monoclinic PdNi3SiGe3 [Pm] by PET-OMat-S (machine-learned potential) → softest optical mode frequency at q = 0 (negative if unstable) 98.33 1/cm
tetragonal ordered Hf0.5Zr0.5O2 [I41/a] by GGA-PBEsol → softest optical mode frequency at q = 0 (negative if unstable) 83.69 1/cm
InN, uniaxially strained by -0.75% along [1-100] by GFN1-xTB (tight binding) → softest optical mode frequency at q = 0 (negative if unstable) 67.77 1/cm
BaPbHf2S6 [P4/mmm] by MACE-MPA-0 (machine-learned potential) → softest optical mode frequency at q = 0 (negative if unstable) -88.90 1/cm
tetragonal PNbS4 [I-4], -1% biaxial strain parallel to (001) by GGA-PBEsol → softest optical mode frequency at q = 0 (negative if unstable) 99.38 1/cm
orthorhombic GeSi5 [Imm2] by GFN1-xTB (tight binding) → softest optical mode frequency at q = 0 (negative if unstable) 100.4 1/cm
tetragonal SiS2 [I-42d] by r²SCAN → softest optical mode frequency at q = 0 (negative if unstable) 124.2 1/cm, ⟨ε_∞⟩ 4.848
Sc4Y3N7 [C2/m] by GGA-PBEsol → softest optical mode frequency at q = 0 (negative if unstable) 142.6 1/cm
trigonal PbSiGe2 [P3m1] by DFT-LDA → softest optical mode frequency at q = 0 (negative if unstable) 41.95 1/cm
hexagonal KScSiO4 [P63] by SevenNet-l3i5 (machine-learned potential) → softest optical mode frequency at q = 0 (negative if unstable) 25.67 1/cm
tetragonal Ge3C [P-4m2] by PET-OMAD-S (machine-learned potential) → softest optical mode frequency at q = 0 (negative if unstable) 61.92 1/cm
trigonal ordered AlTe0.25Se0.5S0.25 [P3m1] by r2SCAN+rVV10 → softest optical mode frequency at q = 0 (negative if unstable) 20.93 1/cm